Calculated properties

| Compound | Space group | System | Method | Remark | ΔE_sub [eV] |
|---|---|---|---|---|---|
| Ni2PtZr2 | P4/mbm, no. 127 | Pd-for-Pt substitution, site fraction 1/6 | hybrid DFT (HSE06) | - | 0.7 |
| Mg9Si5 | P63/m, no. 176 | Au-for-Mg substitution (4-fold site), site fraction 1/18 | DFT (r2SCAN) | - | -0.1 |
| MgB4 | Pnma | Sc substituting for Mg, 1 in 8 | optB88-vdW | doubtful: it includes the strain energy of another functional's geometry | -0.9 |
| CdAg2SiS3Se | Cm, no. 8 | Sb-for-Se substitution, site fraction 1/4 | r2SCAN+rVV10 | doubtful: it includes the strain energy of another functional's geometry | 1.8 |
| Al4RuNbTi2 | Pmmm, no. 47 | W-for-Nb substitution, site fraction 1/4 | PET-MAD-S 1.6 (machine-learned potential) | - | 0.5 |
| In3GaN4 | P-4m2 | Pb substituting for Ga, 1 in 8 | DFT (LDA) | doubtful: it includes the strain energy of another functional's geometry | 2.6 |
| H-phase AlTi2C | - | Cr-for-Al substitution, site fraction 1/8 | DFT (PBEsol) | - | 2.4 |
| ZnCo4Ti3 | R-3m, no. 166 | Mn-for-Ti substitution (14-fold site), site fraction 1/12 | DFT (r2SCAN) | doubtful | 0.6 |